First-principles data

Compound; Space group; Functional; Volume [Å³ per atom]
CdAgNaSiTe4; I-4; r2SCAN meta-GGA; 33.3
IrRh2Al3; Cmmm; DFT (PBEsol); 13.2